Relaxed structures from a DFT study of these cases:
- a 2-atom Zn cluster on bare TaC(100)
- a single Zn adatom on bare TaC(100)
- a 3-atom Zn cluster on bare TaC(100)
- a 4-atom Zn cluster on bare TaC(100)
- a 5-atom Zn cluster on bare TaC(100)
- a 6-atom Zn cluster on bare TaC(100)

They can include metastable forms and reference structures, such as a clean host or a free molecule. Learned potentials proposed many of the starting structures, and made any amorphous part.

A slab (C52Ta52Zn6), relaxed in RPBE with the first 52 atoms held:
110
Lattice="11.3545 0 0 0 11.3545 0 0 0 25.2" pbc="T T F"
C 0 0 2
Ta 2.184 0.437 2
C 4.367 0.873 2
Ta 6.551 1.31 2
C 8.734 1.747 2
Ta 10.918 2.184 2
C 1.747 2.62 2
Ta 3.93 3.057 2
C 6.114 3.494 2
Ta 8.298 3.93 2
C 10.481 4.367 2
Ta 1.31 4.804 2
C 3.494 5.24 2
Ta 5.677 5.677 2
C 7.861 6.114 2
Ta 10.044 6.551 2
C 0.873 6.987 2
Ta 3.057 7.424 2
C 5.24 7.861 2
Ta 7.424 8.298 2
C 9.608 8.734 2
Ta 0.437 9.171 2
C 2.62 9.608 2
Ta 4.804 10.044 2
C 6.987 10.481 2
Ta 9.171 10.918 2
Ta 0 0 4.227
C 2.184 0.437 4.227
Ta 4.367 0.873 4.227
C 6.551 1.31 4.227
Ta 8.734 1.747 4.227
C 10.918 2.184 4.227
Ta 1.747 2.62 4.227
C 3.93 3.057 4.227
Ta 6.114 3.494 4.227
C 8.298 3.93 4.227
Ta 10.481 4.367 4.227
C 1.31 4.804 4.227
Ta 3.494 5.24 4.227
C 5.677 5.677 4.227
Ta 7.861 6.114 4.227
C 10.044 6.551 4.227
Ta 0.873 6.987 4.227
C 3.057 7.424 4.227
Ta 5.24 7.861 4.227
C 7.424 8.298 4.227
Ta 9.608 8.734 4.227
C 0.437 9.171 4.227
Ta 2.62 9.608 4.227
C 4.804 10.044 4.227
Ta 6.987 10.481 4.227
C 9.171 10.918 4.227
Ta 6.551 1.31 6.449
Ta 8.31 3.925 6.444
Ta 5.664 5.668 6.436
Ta 7.437 8.306 6.436
Ta 4.792 10.05 6.444
C 0.005 0.004 6.453
Ta 2.201 0.424 6.457
C 4.372 0.872 6.503
C 8.729 1.748 6.503
Ta 10.9 2.196 6.457
C 1.743 2.616 6.453
Ta 3.923 3.049 6.469
C 6.115 3.493 6.524
C 10.481 4.375 6.501
Ta 1.306 4.805 6.473
C 3.491 5.235 6.523
C 7.858 6.117 6.503
Ta 10.051 6.555 6.453
C 0.873 6.987 6.546
Ta 3.05 7.419 6.453
C 5.243 7.858 6.503
C 9.61 8.739 6.523
Ta 0.441 9.169 6.473
C 2.62 9.599 6.501
C 6.986 10.482 6.524
Ta 9.178 10.926 6.468
Ta 0.017 0.015 8.56
Ta 1.73 2.604 8.56
Ta 6.127 3.503 8.628
Ta 7.854 6.12 8.603
Ta 5.248 7.855 8.603
Ta 6.974 10.472 8.628
C 2.171 0.444 8.707
Ta 4.384 0.869 8.662
Ta 8.718 1.751 8.662
C 10.93 2.176 8.707
Ta 10.458 4.384 8.659
Ta 3.495 5.238 8.667
Ta 0.873 6.987 8.666
Ta 9.606 8.737 8.666
Ta 2.643 9.591 8.659
C 6.551 1.31 8.789
C 3.938 3.047 8.778
C 8.283 3.942 8.808
C 1.303 4.803 8.774
C 5.678 5.679 8.793
C 10.035 6.556 8.797
C 3.066 7.419 8.797
C 7.423 8.295 8.793
C 0.444 9.171 8.775
C 4.818 10.033 8.808
C 9.164 10.928 8.779
Zn 2.507 0.2 10.944
Zn 10.597 2.422 10.944
Zn 1.203 4.229 10.938
Zn 0.545 9.751 10.941
Zn 3.385 2.713 10.956
Zn 9.716 11.265 10.957

A slab (C52Ta52Zn6), relaxed in PBEsol with the first 52 atoms held:
110
Lattice="11.3545 0 0 0 11.3545 0 0 0 25.2" pbc="T T F"
C 0 0 2
Ta 2.184 0.437 2
C 4.367 0.873 2
Ta 6.551 1.31 2
C 8.734 1.747 2
Ta 10.918 2.184 2
C 1.747 2.62 2
Ta 3.93 3.057 2
C 6.114 3.494 2
Ta 8.298 3.93 2
C 10.481 4.367 2
Ta 1.31 4.804 2
C 3.494 5.24 2
Ta 5.677 5.677 2
C 7.861 6.114 2
Ta 10.044 6.551 2
C 0.873 6.987 2
Ta 3.057 7.424 2
C 5.24 7.861 2
Ta 7.424 8.298 2
C 9.608 8.734 2
Ta 0.437 9.171 2
C 2.62 9.608 2
Ta 4.804 10.044 2
C 6.987 10.481 2
Ta 9.171 10.918 2
Ta 0 0 4.227
C 2.184 0.437 4.227
Ta 4.367 0.873 4.227
C 6.551 1.31 4.227
Ta 8.734 1.747 4.227
C 10.918 2.184 4.227
Ta 1.747 2.62 4.227
C 3.93 3.057 4.227
Ta 6.114 3.494 4.227
C 8.298 3.93 4.227
Ta 10.481 4.367 4.227
C 1.31 4.804 4.227
Ta 3.494 5.24 4.227
C 5.677 5.677 4.227
Ta 7.861 6.114 4.227
C 10.044 6.551 4.227
Ta 0.873 6.987 4.227
C 3.057 7.424 4.227
Ta 5.24 7.861 4.227
C 7.424 8.298 4.227
Ta 9.608 8.734 4.227
C 0.437 9.171 4.227
Ta 2.62 9.608 4.227
C 4.804 10.044 4.227
Ta 6.987 10.481 4.227
C 9.171 10.918 4.227
C 0.002 0.007 6.402
Ta 2.206 0.417 6.412
Ta 6.552 1.31 6.407
Ta 10.896 2.203 6.412
C 1.745 2.612 6.402
Ta 3.927 3.051 6.426
Ta 8.31 3.923 6.401
Ta 1.306 4.804 6.43
Ta 5.66 5.667 6.397
Ta 10.049 6.558 6.41
Ta 3.053 7.419 6.41
Ta 7.441 8.307 6.397
Ta 0.443 9.168 6.429
Ta 4.79 10.051 6.402
Ta 9.173 10.926 6.425
C 4.374 0.874 6.459
C 8.729 1.747 6.46
C 6.117 3.492 6.481
C 10.48 4.38 6.459
C 3.489 5.235 6.479
C 7.856 6.116 6.461
C 0.874 6.986 6.5
C 5.245 7.858 6.461
C 9.613 8.741 6.48
C 2.621 9.596 6.459
C 6.984 10.482 6.481
Ta 0.022 0.021 8.473
Ta 1.724 2.598 8.473
Ta 7.853 6.121 8.527
Ta 5.248 7.854 8.527
C 2.172 0.443 8.604
Ta 4.389 0.866 8.585
Ta 8.713 1.754 8.586
C 10.929 2.178 8.604
Ta 6.13 3.504 8.553
Ta 10.453 4.387 8.581
Ta 3.493 5.235 8.589
Ta 0.874 6.988 8.586
Ta 9.608 8.739 8.588
Ta 2.649 9.588 8.582
Ta 6.972 10.471 8.553
C 6.551 1.31 8.703
C 3.937 3.046 8.681
C 8.283 3.942 8.715
C 1.302 4.804 8.682
C 5.678 5.679 8.703
C 10.036 6.557 8.709
C 3.066 7.417 8.71
C 7.424 8.296 8.703
C 0.445 9.17 8.683
C 4.819 10.033 8.715
C 9.164 10.929 8.682
Zn 2.416 0.275 10.712
Zn 10.692 2.346 10.712
Zn 3.369 2.698 10.732
Zn 1.201 4.167 10.731
Zn 0.552 9.811 10.732
Zn 9.734 11.282 10.733

A slab (C52Ta52Zn6), relaxed in RPBE with the first 52 atoms held:
110
Lattice="11.3545 0 0 0 11.3545 0 0 0 25.2" pbc="T T F"
C 0 0 2
Ta 2.184 0.437 2
C 4.367 0.873 2
Ta 6.551 1.31 2
C 8.734 1.747 2
Ta 10.918 2.184 2
C 1.747 2.62 2
Ta 3.93 3.057 2
C 6.114 3.494 2
Ta 8.298 3.93 2
C 10.481 4.367 2
Ta 1.31 4.804 2
C 3.494 5.24 2
Ta 5.677 5.677 2
C 7.861 6.114 2
Ta 10.044 6.551 2
C 0.873 6.987 2
Ta 3.057 7.424 2
C 5.24 7.861 2
Ta 7.424 8.298 2
C 9.608 8.734 2
Ta 0.437 9.171 2
C 2.62 9.608 2
Ta 4.804 10.044 2
C 6.987 10.481 2
Ta 9.171 10.918 2
Ta 0 0 4.227
C 2.184 0.437 4.227
Ta 4.367 0.873 4.227
C 6.551 1.31 4.227
Ta 8.734 1.747 4.227
C 10.918 2.184 4.227
Ta 1.747 2.62 4.227
C 3.93 3.057 4.227
Ta 6.114 3.494 4.227
C 8.298 3.93 4.227
Ta 10.481 4.367 4.227
C 1.31 4.804 4.227
Ta 3.494 5.24 4.227
C 5.677 5.677 4.227
Ta 7.861 6.114 4.227
C 10.044 6.551 4.227
Ta 0.873 6.987 4.227
C 3.057 7.424 4.227
Ta 5.24 7.861 4.227
C 7.424 8.298 4.227
Ta 9.608 8.734 4.227
C 0.437 9.171 4.227
Ta 2.62 9.608 4.227
C 4.804 10.044 4.227
Ta 6.987 10.481 4.227
C 9.171 10.918 4.227
Ta 2.185 0.437 6.417
Ta 10.896 2.191 6.445
Ta 3.938 3.061 6.424
Ta 1.304 4.805 6.425
Ta 3.065 7.425 6.429
Ta 0.428 9.162 6.429
Ta 4.818 10.041 6.44
Ta 9.162 10.913 6.446
C 4.369 0.874 6.515
Ta 6.574 1.318 6.484
C 8.738 1.746 6.487
C 1.744 2.622 6.502
C 6.112 3.495 6.499
Ta 8.29 3.933 6.483
C 10.48 4.367 6.516
C 3.494 5.241 6.515
Ta 5.697 5.684 6.487
C 7.858 6.114 6.461
Ta 10.021 6.544 6.484
C 0.871 6.985 6.517
C 5.244 7.863 6.517
Ta 7.427 8.29 6.484
C 9.608 8.733 6.517
C 2.622 9.608 6.498
C 6.99 10.482 6.538
C 11.353 11.352 6.496
Ta 0.015 0.001 8.592
Ta 4.347 0.865 8.613
Ta 8.78 1.737 8.634
Ta 1.747 2.616 8.598
Ta 6.079 3.478 8.638
Ta 3.472 5.238 8.616
Ta 7.854 6.099 8.613
Ta 0.888 6.993 8.619
Ta 2.613 9.61 8.595
C 8.304 3.918 8.733
Ta 10.512 4.353 8.653
Ta 5.21 7.88 8.657
Ta 9.626 8.756 8.653
Ta 6.991 10.492 8.672
C 2.185 0.436 8.792
C 6.526 1.314 8.816
C 10.93 2.176 8.8
C 3.917 3.057 8.78
C 1.317 4.799 8.794
C 5.654 5.67 8.784
C 10.064 6.548 8.797
C 3.049 7.432 8.798
C 7.424 8.313 8.758
C 0.444 9.174 8.79
C 4.795 10.048 8.792
C 9.192 10.915 8.78
Zn 6.016 5.867 10.917
Zn 9.591 6.285 10.935
Zn 7.561 8.028 10.929
Zn 7.166 1.56 10.977
Zn 8.071 4.053 10.96
Zn 7.782 6.101 12.797

A slab (C52Ta52Zn6), relaxed in PBEsol with the first 52 atoms held:
110
Lattice="11.3545 0 0 0 11.3545 0 0 0 25.2" pbc="T T F"
C 0 0 2
Ta 2.184 0.437 2
C 4.367 0.873 2
Ta 6.551 1.31 2
C 8.734 1.747 2
Ta 10.918 2.184 2
C 1.747 2.62 2
Ta 3.93 3.057 2
C 6.114 3.494 2
Ta 8.298 3.93 2
C 10.481 4.367 2
Ta 1.31 4.804 2
C 3.494 5.24 2
Ta 5.677 5.677 2
C 7.861 6.114 2
Ta 10.044 6.551 2
C 0.873 6.987 2
Ta 3.057 7.424 2
C 5.24 7.861 2
Ta 7.424 8.298 2
C 9.608 8.734 2
Ta 0.437 9.171 2
C 2.62 9.608 2
Ta 4.804 10.044 2
C 6.987 10.481 2
Ta 9.171 10.918 2
Ta 0 0 4.227
C 2.184 0.437 4.227
Ta 4.367 0.873 4.227
C 6.551 1.31 4.227
Ta 8.734 1.747 4.227
C 10.918 2.184 4.227
Ta 1.747 2.62 4.227
C 3.93 3.057 4.227
Ta 6.114 3.494 4.227
C 8.298 3.93 4.227
Ta 10.481 4.367 4.227
C 1.31 4.804 4.227
Ta 3.494 5.24 4.227
C 5.677 5.677 4.227
Ta 7.861 6.114 4.227
C 10.044 6.551 4.227
Ta 0.873 6.987 4.227
C 3.057 7.424 4.227
Ta 5.24 7.861 4.227
C 7.424 8.298 4.227
Ta 9.608 8.734 4.227
C 0.437 9.171 4.227
Ta 2.62 9.608 4.227
C 4.804 10.044 4.227
Ta 6.987 10.481 4.227
C 9.171 10.918 4.227
Ta 2.186 0.437 6.379
Ta 6.577 1.321 6.443
C 8.739 1.744 6.443
Ta 10.896 2.189 6.4
Ta 3.935 3.062 6.385
Ta 8.29 3.925 6.435
Ta 1.306 4.805 6.385
Ta 5.694 5.684 6.439
C 7.858 6.111 6.411
Ta 10.022 6.545 6.438
Ta 3.062 7.426 6.389
Ta 7.429 8.291 6.438
Ta 0.43 9.163 6.389
Ta 4.818 10.041 6.399
Ta 9.162 10.915 6.405
C 4.37 0.875 6.47
C 1.744 2.621 6.457
C 6.11 3.495 6.452
C 10.48 4.366 6.471
C 3.494 5.242 6.469
C 0.871 6.985 6.472
C 5.243 7.864 6.472
C 9.609 8.734 6.47
C 2.623 9.608 6.455
C 6.991 10.481 6.49
C 11.353 11.351 6.454
Ta 0.017 0.001 8.517
Ta 4.341 0.865 8.535
Ta 1.747 2.615 8.52
Ta 3.467 5.239 8.538
Ta 7.854 6.089 8.507
Ta 0.892 6.995 8.54
Ta 2.613 9.611 8.52
Ta 8.794 1.736 8.558
Ta 6.066 3.477 8.556
C 8.306 3.919 8.646
Ta 10.52 4.347 8.568
Ta 5.203 7.884 8.571
Ta 9.632 8.763 8.568
Ta 6.993 10.494 8.583
C 2.185 0.436 8.7
C 6.522 1.309 8.719
C 10.932 2.176 8.71
C 3.915 3.058 8.691
C 1.316 4.798 8.704
C 5.652 5.671 8.688
C 10.065 6.545 8.701
C 3.05 7.433 8.709
C 7.425 8.316 8.675
C 0.444 9.174 8.699
C 4.796 10.049 8.705
C 9.192 10.913 8.699
Zn 7.097 1.72 10.717
Zn 8.08 4.076 10.746
Zn 6.03 5.827 10.702
Zn 9.595 6.31 10.71
Zn 7.549 7.933 10.708
Zn 7.808 6.05 12.363
